r²SCAN (VASP, relaxed) predicts that the Se-on-Si substitution with 7 Ti and 2 Si neighbours in the film of the a-Ti₀.₅₀Si₀.₅₀-on-Si contact (site 11, sample 28) has a segregation energy from the bulk of -0.97 eV, a shift of the electron barrier of 0.00298 eV and a volume added by the dopant of 2.60 Å³.

r²SCAN (our DFT code, unrelaxed) gives sample 1 of the contact of amorphous Ti₀.₅₀Si₀.₅₀ on silicon with Si replaced by Ga at plane 3, site 2 (4 Si neighbours) a segregation energy from the bulk of -0.541 eV and a shift of the electron barrier of 0.412 eV.

r²SCAN (VASP, relaxed) gives the B-for-Ge substitution at plane 3, site 3 (2 Ge + 2 Si coordination) in a-Ti₀.₅₀(Si,Ge)0.50-on-Si₀.₅Ge₀.₅ contact sample 1 a segregation energy from the bulk of -0.357 eV, a shift of the electron barrier of 0.608 eV and a volume added by the dopant of -11.8 Å³.

r²SCAN (our DFT code, unrelaxed, spin orbit: False) gives the In-for-Ge substitution at plane 2, site 4 (2 Ge + 2 Si coordination) in a-Ti₀.₃₃(Si,Ge)0.67-on-Si₀.₅Ge₀.₅ contact sample 3 a segregation energy from the bulk of -0.611 eV and a shift of the electron barrier of 0.542 eV.

r²SCAN (VASP, relaxed, spin orbit: False) gives Sb in a void on the film side of the a-Ti₀.₅₀Si₀.₅₀/Si interface (sample 4, site 1, coordinated by 2 Ti and 8 Si) a segregation energy from the bulk of 0.412 eV, a shift of the electron barrier of 0.0492 eV and a volume added by the dopant of 12.5 Å³.

r²SCAN (VASP, relaxed) predicts that a-Ti₀.₅₀(Si,Ge)0.50/Si₀.₅Ge₀.₅ contact sample 21 with interstitial Se in the film (site 2, neighbors: 2 Ti, 4 Ge, 2 Si) has a segregation energy from the bulk of -2.68 eV, a shift of the electron barrier of 0.189 eV and a volume added by the dopant of 16.4 Å³.

PET-MAD (a learned potential, unrelaxed) predicts that Sb substituting for Ge in the film of an amorphous Ti₀.₅₀(Si,Ge)0.50 contact on Si₀.₅Ge₀.₅ (site 7, 5 Ti and 2 Ge neighbors, sample 1) has a segregation energy from the bulk of -0.48 eV.

r²SCAN (VASP, unrelaxed) predicts that Sn for Ge in plane 2 (site 2, with 4 Ge as neighbours) at a contact of amorphous Ti0.50Ge0.50 on Ge, sample 1 has a segregation energy from the bulk of -0.158 eV and a shift of the electron barrier of 0.000585 eV.

r²SCAN (VASP, relaxed) gives C for Si in plane 4 (site 1, with 2 Ge and 2 Si as neighbours) at a contact of amorphous Ti0.62(Si,Ge)0.38 on Si0.5Ge0.5, sample 3 a segregation energy from the bulk of 0.156 eV, a shift of the electron barrier of -0.076 eV and a volume added by the dopant of -14.7 Å³.

r²SCAN (VASP, relaxed) predicts that sample 11 of Si₀.₅Ge₀.₅ contacted by amorphous Ti₀.₅₀(Si,Ge)0.50 with the Si atom at site 1 of plane 1 (adjacent to 2 Ge and 2 Si) replaced by P has a segregation energy from the bulk of -0.534 eV, a shift of the electron barrier of -0.305 eV and a volume added by the dopant of -0.603 Å³.

r²SCAN (VASP, relaxed) predicts that the S_Ge defect at film site 8 of the a-Ti₀.₅₀(Si,Ge)0.50/Si₀.₅Ge₀.₅ contact (coordinated by 4 Ti and 2 Ge, wide sample 3) has a segregation energy from the bulk of -3.47 eV, a shift of the electron barrier of 0.00863 eV and a volume added by the dopant of 1.95 Å³.

r²SCAN (VASP, relaxed) gives B for Si in plane 2 (site 1, with 4 Si as neighbours) at a contact of amorphous Ti0.50Si0.50 on Si, sample 23 a segregation energy from the bulk of -0.595 eV, a shift of the electron barrier of 0.170 eV and a volume added by the dopant of -9.98 Å³.

HSE06 + spin-orbit coupling gives Sn in a void on the film side of the a-Ti₀.₃₃Si₀.₆₇/Si interface (sample 3, site 2, coordinated by 2 Ti and 6 Si) a segregation energy from the bulk of 0.674 eV and a shift of the electron barrier of -0.126 eV.

r²SCAN (our DFT code, on VASP's structure) gives sample 9 of the contact of amorphous Ti₀.₅₀Si₀.₅₀ on silicon with Si replaced by Al at plane 4, site 4 (4 Si neighbours) a segregation energy from the bulk of -0.953 eV and a shift of the electron barrier of 0.576 eV.

r²SCAN (VASP, relaxed, spin orbit: False) predicts that In for Si in plane 3 (site 1, with 4 Si as neighbours) at a contact of amorphous Ti0.50Si0.50 on Si, sample 11 has a segregation energy from the bulk of -0.75 eV, a shift of the electron barrier of 0.156 eV and a volume added by the dopant of 2.58 Å³.

r²SCAN (VASP, relaxed) gives Ga for Si in the film (site 10, with 5 Pt as neighbours) at a contact of amorphous Pt0.50Si0.50 on Si, sample 3 a segregation energy from the bulk of -1.13 eV, a shift of the electron barrier of 0.00555 eV and a volume added by the dopant of 0.752 Å³.